Calculated properties

rutile (titanium(IV) oxide), vacancy on the O sublattice, net spin 0 μB at charge +2 and 1 μB at charge +1 | DD-r2SCAN (remark: depends on the cell's size; the host also self-traps holes; such barriers missed their lab check, and real ones can be far lower) | classical hole capture barrier at charge +1 from the configuration coordinate diagram 1.75 eV